| Formula | Theory | Remark | Result |
|---|---|---|---|
| monolayer phosphorene on Tl(10-10) | r2SCAN+rVV10 | - | unrelaxed W_sep 0.484 J m-2; interface distance d 2.946 Å; contact work function 3.674 eV; vacuum-level shift ΔE_vac upon sheet adsorption 0.677 eV |
| anti-ThCr2Si2-type La₂BiO₂(101) on fluorite CaF₂(110) | r2SCAN+rVV10 with HSE06 band edges | this method failed a lab check: a barrier's change between two metals on one substrate | Φ_Bn 1.73 eV; Φ_Bp 7.77 eV |
| P41212 Ti5Si4(001) on I4/mmm OsAl2(001) | r2SCAN+rVV10 | this method failed a lab check: work of separation | W_sep 2.97 J m-2 |
| Pt₃Co/a-ZrO₂ | r2SCAN | a learned potential made the glass; this method failed a lab check: effective work function on HfO₂ | effective metal work function 4.946 eV |